Computed values

Si(111) with one Si-Cl bond per outermost atom, of which 5.2 per nm² are converted to Si-F, recoil ejection of F from the surface, F atom 0.45 Å below the topmost atom, with 1 F-Si bond to the surface, recoil along the outward surface normal, 1.15 nm² cell, 0 K; PBEsol on r2SCAN geometries (remark: the same calculation in r2SCAN missed its lab check on differences between elements' cohesive energies); unrelaxed removal energy of neutral F (all atoms fixed) 6.10 eV